DFT results

When GeSe2 [I-42d] (+0.8% biaxial strain in the (001) plane) is calculated with hybrid DFT (HSE06), the strain normal to the (001) plane is -0.809 %. When BaIr2Sn5 [Immm, #71] is calculated with DFT-LDA, the density of states within about 0.2 eV of the Fermi level is 0.412 states/eV per atom. We ran MN15-L on Co7In [Fm-3m, #225] and found that its density of states within about 0.2 eV of the Fermi level is 1.276 states/eV per atom, its spin polarisation near the Fermi level is -79.10 % and its largest spin moment on one atom is 2.022 μB. When HfSnSe2Te2 [Cm, #8] is calculated with HSE06+D3(BJ), the volume is 27.3 Å³/atom. We ran DFT (r2SCAN) on WBO4 [I-4, #82] and found that its volume is 15.7 Å³/atom. When Rb2PdSSe [Cm] is calculated with DFT (r2SCAN), the energy relative to the Imm2 order is -0.257 meV/atom. We ran PET-OMAD-S (machine-learned potential) on Al5Ga3N6Sb2 [Cm] and found that its lowest optical phonon at the zone centre (negative if imaginary) is 78.05 cm⁻¹. We ran r2SCAN+D3(BJ) on MgGe2ZnO4 [Pmm2] and found that its hole mass (harmonic mean over directions) is 0.450 m_e. When TiMo2Mn [F-43m, #216] is calculated with hybrid DFT (HSE06), the density of states within about 0.2 eV of the Fermi level is 0.700 states/eV per atom. We ran hybrid DFT (HSE06) on SnHg2STe2 [C2/m] and found that its calculated band gap is 0.00 eV. When Y2TaCo2 [Immm, #71] (-3% biaxial strain parallel to (001)) is calculated with SOGGA, the volume is 17.9 Å³/atom. When Rb2InBiCl6 [Fm-3m, #225] is calculated with M06-2X, the calculated smallest direct gap is 3.786 eV and the median energy of the optical transitions is 8.307 eV.